Simulation summary

## Al₅CrO₆(OH)₆ (space group Pm)
r2SCAN+U results
bulk elastic modulus: 174 GPa

## PbI2 (space group P63/mmc)
r2SCAN+rVV10 results
ΔH_f: -0.65 eV per atom
measured: PbI2 (P-3m1): formation enthalpy = -175.48 kJ/mol, or -0.60624 eV/atom (298 K)

## Ra₃Bi₂O₆ (space group Cmcm)
DFT (r2SCAN) results
atomic volume: 20.4 Å³/atom

## BaNdMn2O6 (space group P4/mmm)
DFT-PBE results
remark: 4f moments left out
magnetization M: 0.00 μB per atom